Simulation summary

Within DD-RSH-CAM, Be on B's site in BN (F-43m) is found to have a minimum Be–N interatomic distance in charge state 0 of 1.61 Å, a displacement of Be from the lattice site in charge state 0 of 0.12 Å, a minimum Be–N interatomic distance in charge state -1 of 1.64 Å and a displacement of Be from the lattice site in charge state -1 of 0.00 Å.

Within DD-RSH-CAM, Be substituting for Si (Be_Si) in beta-Si₃N₄ is found to have a minimum Be–N interatomic distance in charge state 0 of 1.70 Å, a displacement of Be from the lattice site in charge state 0 of 0.08 Å, a minimum Be–N interatomic distance in charge state -1 of 1.72 Å, a displacement of Be from the lattice site in charge state -1 of 0.09 Å, a minimum Be–N interatomic distance in charge state -2 of 1.74 Å and a displacement of Be from the lattice site in charge state -2 of 0.00 Å.